Experiment gives BeO (P63mc) a thermal conductivity of 260 W/(m K) (wurtzite). HSE06 gives bromellite (BeO) (temperature: 300) a c-axis κ_l at T = 300 K obtained by solving the BTE at the HSE06 level of 382.53 W/(m K).
When NbO2 (tetragonal, I41/a) is measured, the density is 5.9 g/cm³ (theoretical density) and the cohesive energy is 6.9272 eV per atom (0 K). r2SCAN predicts that monoclinic NbO₂ in C2/m has a calculated density of 5.11 g/cc, an energy above the convex hull of competing phases of 47 meV/atom, an atomisation energy per atom of 6.78 eV per atom and a density of states at the Fermi level of 0.14 per eV per atom.